First-principles data

## CdHgZnTe3 [Cm], Cm order with 57% unlike pairs
PET-OMat-S (machine-learned potential) results
total energy with respect to the Cm configuration with 71% unlike-atom pairs: -0.496 meV atom⁻¹